Compound & Case & Functional & Remark & log10(net TOF / s⁻¹) at 150 °C, without competing reactions & log10(net TOF / s⁻¹) at 250 °C, without competing reactions & log10(net TOF / s⁻¹) at 350 °C, without competing reactions \\
\hline
clean Ru(0001) surface & reaction HfCl4 → HfCl3* + Cl* at a full inhibitor layer of butylphosphonic acid (bound by BuPO3H2 → PC4H10O3* + ½ H2; 5.7 per nm²), A = 1.57 nm², P = 10 Pa & transition-state theory on optB88-vdW//r²SCAN+rVV10 & not checked against measurements; a higher saddle may lie on the way; an inhibitor lifts off the surface, over an unknown barrier; from a constrained structure, not a true saddle; includes a rearrangement of the surface; the inhibitors move aside, over an unknown barrier; the reference layer relaxed to a lower form; with estimated vibrations & -21.6 & -17.6 & -14.8 \\